{"compound": "Zn2TaN3", "space_group": "Cmc21", "method": "DD-r2SCANH with spin-orbit coupling", "excess of the smallest direct bandgap over the fundamental bandgap at the DD-r2SCANH level [eV]": 0.07}
{"compound": "Na6 O12 Sb1 Sr4 Ta1", "space_group": "No. 22", "method": "DD-r2SCANH with spin-orbit coupling", "excess of the smallest direct bandgap over the fundamental bandgap at the DD-r2SCANH level [eV]": 0.07}
{"compound": "Al4 Ga1 N5", "space_group": "No. 82", "method": "DD-r2SCANH with spin-orbit coupling", "excess of the smallest direct bandgap over the fundamental bandgap at the DD-r2SCANH level [eV]": 0.31}
{"compound": "Sr2CaWO6", "space_group": "P21/c", "method": "DD-r2SCANH with spin-orbit coupling", "excess of the smallest direct bandgap over the fundamental bandgap at the DD-r2SCANH level [eV]": 0.04}
{"compound": "Ge2 Sb4 Sr3", "space_group": "No. 14", "method": "DD-r2SCANH with spin-orbit coupling", "excess of the smallest direct bandgap over the fundamental bandgap at the DD-r2SCANH level [eV]": 0.05}
{"compound": "Mo1 O6 Sr3", "space_group": "No. 148", "method": "DD-r2SCANH with spin-orbit coupling", "excess of the smallest direct bandgap over the fundamental bandgap at the DD-r2SCANH level [eV]": 0.00}
{"compound": "Al6 As1 P5", "space_group": "No. 5", "method": "DD-r2SCANH with spin-orbit coupling", "excess of the smallest direct bandgap over the fundamental bandgap at the DD-r2SCANH level [eV]": 0.08}
{"compound": "Ag3 O7 Si2 Y1", "space_group": "No. 176", "method": "DD-r2SCANH with spin-orbit coupling", "excess of the smallest direct bandgap over the fundamental bandgap at the DD-r2SCANH level [eV]": 0.00}